First-principles data

formula; symmetry; case; functional; result
Mg2Cd2SeTe3; Fmm2; -; PBEsol; ε(0) 9.5
WMoPt4; P4/mmm; uniaxial [001] strain of +2.4%; r2SCAN; "near-Fermi-level density of states (DOS, window half-width ≈ 0.2 eV) 0.627 states/eV per atom; applied uniaxial stress (σ > 0 for tension) 7.125 GPa"